First-principles data

SnTa6Sb (Pm-3, cubic) / LDA (remark: doubtful: it includes the strain energy of another functional's geometry) / energy of mixing from Ta3Sb and Ta3Sn in the Pm-3n structure: -4.417 meV/atom